Simulation summary

Ba3Rh2Au2 [C2/m] by r2SCAN meta-GGA → theoretical energy gap 0.00 eV
rhombohedral F6HgRb4 [R-3c] by r2SCAN meta-GGA → theoretical energy gap 3.75 eV
monoclinic C6H8N4S [C2/c] by HSE06 hybrid DFT → theoretical energy gap 3.90 eV
hexagonal Cl9Cr2Cs3 [P63/mmc] by HSE06 hybrid DFT → theoretical energy gap 4.09 eV